{"compound": "CoCrO3", "space_group": "R-3", "method": "rVV10+U", "magnetic moment per atom [μ_B/atom]": 0.80}
{"compound": "Ni6In2C", "space_group": "Fm-3m", "method": "hybrid DFT (HSE06)", "volume per atom [Å3/atom]": 11.8}
{"compound": "GaAl2PSb2", "space_group": "Imm2", "method": "DD-PBE0", "calculated band gap E_g [eV]": 0.92}
{"compound": "RbTaF6", "space_group": "Fm-3m", "system": "uniaxial [001] strain of +2%", "method": "optB88-vdW", "calculated direct band gap [eV]": 6.623}
{"compound": "In3GaP2Sb2", "space_group": "Cm", "system": "external pressure of 3 GPa", "method": "DFT (r2SCAN)", "remark": "without LO-TO splitting", "highest-frequency Γ mode without LO–TO splitting [cm⁻¹]": 340}
{"compound": "Cs2CaMgSb2", "space_group": "P-4m2", "method": "mTASK", "hole eff. mass (directional harmonic avg.) [m₀]": 1.005}
{"compound": "Ba2H3Br", "space_group": "P-3m1", "method": "evGW0@r²SCAN", "calculated band gap E_g [eV]": 4.14}
{"compound": "MgBe2N2", "space_group": "P-3m1", "method": "r²SCANh", "calculated band gap E_g [eV]": 5.51}
{"compound": "SnGeMnTe4", "space_group": "Cm", "method": "DFT (r2SCAN)", "E_f [eV atom⁻¹]": -0.21}
{"compound": "MgIn2Se2Te2", "space_group": "P1", "method": "PET-OMat-S (machine-learned potential)", "E_f [eV atom⁻¹]": -0.62}
{"compound": "LiNa2BiCl6", "space_group": "R3", "method": "SevenNet-0+D3(BJ) (machine-learned potential)", "remark": "without LO-TO splitting", "highest-frequency Γ mode without LO–TO splitting [cm⁻¹]": 255}
{"compound": "Ni2CoIn3", "space_group": "Cmmm", "method": "MACE-MPA-0 (machine-learned potential)", "Hill-averaged shear modulus G_H [GPa]": 43.03, "isotropic Young's modulus in the Voigt–Reuss–Hill (VRH) scheme [GPa]": 111.3, "ν_H": 0.293, "longitudinal sound speed in the polycrystalline material [km s⁻¹]": 4.235, "transverse acoustic velocity v_T in polycrystalline form [km s⁻¹]": 2.291, "elastic Debye temperature θ_D [K]": 292.7}